Simulation summary

Calculations on a neutral H$_{\mathrm{i}}$ center in triclinic C6 Ta3 Ti2 V1 [P$\bar{1}$, triclinic] (simulation box of 24 atoms) with DFT (PBEsol) yield an average DOS within approximately ±0.4 eV of the Fermi level of 0.318 states/eV per atom.
Calculations on a S$_{\mathrm{Cl}}$ center in tetragonal Ag1 Cl2 Li1 [I$\bar{4}$2d, tetragonal] (1 out of 16) with DFT (r2SCAN) yield a ΔE$_{sub}$ of 2.29 eV.
Calculations on the (010) orthorhombic Al1 In1 Si2 Sr3 surface [Imm2, orthorhombic] (film 11.9 angstroms in thickness) with HSE12s yield a calculated bandgap energy of 0.00 eV.
With hybrid DFT (HSE06), we obtain for the (010) surface of Ga2SSeTe [Cm] (5.8 Å film) an electron affinity (EA) of 3.77 eV.